Calculated properties

* pre-reaction complex of the gas-phase protolysis Al(CH3)2F + HF → Al(CH3)F2 + CH4, singlet: PBE0-D3(BJ)//ωB97X-D3(BJ) (remark: not checked against measurements) relative enthalpy ΔH at 298 K (isolated reactants taken as zero) -46.7 kJ mol⁻¹
* Ge dangling bond bonded to two Si atoms and one Ge atom near the interface between SiO2 and fully relaxed Si0.5Ge0.5(001), 0.5 Å into the Si0.5Ge0.5 from interface 2, total charge 0, reaction: Ge-H + HCl → Ge-Cl + H2: RPBE + transition-state theory with a kT/h prefactor (remark: one path at one site in one model; the start differs between HSE06 and r2SCAN; not checked against measurements) log₁₀ of the forward reaction rate (s⁻¹) including zero-point energy at 125 °C 7.4, log₁₀ of the forward reaction rate (s⁻¹) including zero-point energy at 400 °C 9.9
* beta-Si3N4, defect pair of a substitutional hafnium impurity at the silicon site and a missing nitrogen atom (HfSi–VN), on the N site with 3 Si neighbours at a mean 1.73 Å, net spin 1 μB at charge 0 and 0 μB at charge -1: hybrid DFT (HSE06) (remark: such values missed their lab check) PL FWHM (0 K, electron capture, initial charge 0) 0.53 eV, PL band width W(0 K) for hole capture by the -1 state 0.52 eV
* pristine GaAs (110) facet, Ta atom (bonded to 5 N, and to As of the surface) of intact adsorbed Ta(NMe2)5, coverage 0.74 per nm²: PBEsol ΔSCF on r2SCAN+rVV10 geometries (remark: its lab check passed, but had no case like this; its calibration, in a metal, may not carry over; less sure for a transition metal in a compound) Ta 4f7/2 binding energy (referenced to the vacuum level of the adsorbate-free surface, calibrated to one measured line) 29.15 eV
* MgO, defect pair of a substitutional sodium impurity at the magnesium site and a missing magnesium atom (NaMg–VMg), charge -1, spin 1, about C2v symmetry, nucleus: Mg with 6 O at 2.02 to 2.16 Å, 2.02 Å from the atom with the most spin, mean of 2 alike: PBEsol on HSE06 geometries (remark: the isotropic part lacks core polarization) isotropic part of the ²⁵Mg hyperfine tensor 1.27 MHz, anisotropic ²⁵Mg hyperfine coupling constant b (A∥ = a + 2b) -0.10 MHz
* α-cristobalite SiO2(101) surface with 4.9 single silanol groups per nm², band of the Si-O stretch of OH bonded to Si (mixed with the motion of the slab's own bonds; bend of OH bonded to Si; 7 modes per cell) at the reacting site before the step Hf-O-H* + ZrCl4 → Hf-O-ZrCl3* + HCl (earlier: HfCl4 binds at O-H and loses Cl as HCl, then H2O replaces the grafted group's Cl with OH, releasing HCl (three times)), 1.6 nm² cell: DFT-PBEsol (remark: such values missed their lab check in r2SCAN+rVV10) intensity-weighted average harmonic wavenumber 926 cm⁻¹
* non-crystalline In–Ga–Zn oxide with [In]:[Ga]:[Zn] = 2:1:1, O atom (neighbours Ga at 1.83 Å (which has 4 O), In at 2.13 Å (5 O), In at 2.16 Å (6 O)), defect-free, quenched sample 5, 1 eV broadening, energy scale calibrated to ZnO's measured peak: r2SCAN with half a core hole (remark: not checked against measurements; a learned potential made the glass) oxygen K-edge photoabsorption cross section at peak 1 of 3 0.96 Mb, oxygen K-edge photoabsorption cross section at peak 2 of 3 1.02 Mb, maximum cross-section of the 3rd of 3 peaks in the O K-edge absorption spectrum 0.83 Mb
* amorphous Ga2O3, O atom (bonded to 3 Ga; 2.96 Å from the defect) at an O vacancy (charge 0; the missing O was bonded to 3 Ga; nearest metals Ga at 1.4 Å, Ga at 1.8 Å, Ga at 2.2 Å, Ga at 2.8 Å and Ga at 3.0 Å): DFT (r2SCAN) (remark: not checked against measurements; a learned potential made the glass; with the core hole its sign may differ) O 1s XPS binding energy shift (initial-state approximation) referenced to the mean of all O sites in the defect-free film 0.07 eV, O 1s binding energy shift in the initial-state approximation, relative to the same atom without the defect -0.37 eV
* gas-phase ion-pair formation e⁻ + Zr(NHtBu)(OMe)3 → Zr(NHtBu)(OMe)2⁺ (rearranged) + OCH3⁻ + e⁻: PBE0-D3(BJ)//ωB97X-D3(BJ) (remark: not checked against measurements) thermochemical threshold E_th(0 K) 8.80 eV
* t-Hf0.5Zr0.5O2 (space group P42/nmc) co-doped with 3.12% Ga and 3.12% Sc on cation sites plus 1.56% compensating V_O per O site, stress-free, one quasi-random Hf15Zr15GaScO63 cell: DFT (LDA) (remark: the same calculation in r2SCAN+rVV10 missed its lab check) average clamped static dielectric constant 38.5, lowest principal low-frequency permittivity at constant strain, electronic plus ionic 20.9, intermediate principal value of the clamped static dielectric tensor 46.9, largest principal static ε_r at constant strain 47.8
* conversion of adsorbed Rh(acac)3 into adsorbed Rh(acac)2 plus adsorbed acac on Rh(211) covered beforehand with 1.1 acac per nm², 1.78 nm² cell, acac: acetylacetonate: optB88-vdW//rev-vdW-DF2 (remark: the same calculation in rev-vdW-DF2 missed its lab check on clean surfaces' barriers; any barrier to entering the layer is left out; DFT didn't follow the whole path) transition-state level on the energy profile, with the gas-phase reactant as zero -1.58 eV
* amorphous In-Ga-O with In:Ga = 2:1, In atom (bonded to 5 O and 2 H; to 6 O without the defect; 2.04 Å from the defect) at an O vacancy holding two H (charge 0; as two H on metals; the missing O was bonded to 2 In and 2 Ga; nearest metals In at 1.9 Å, Ga at 2.1 Å, In at 2.1 Å, Ga at 2.9 Å and Ga at 3.4 Å): HSE06 on r2SCAN geometries (remark: such values missed their lab check, which had only other elements; a learned potential made the glass; includes a lasting rearrangement of the glass) ¹¹⁵In quadrupolar coupling constant C_Q 204 MHz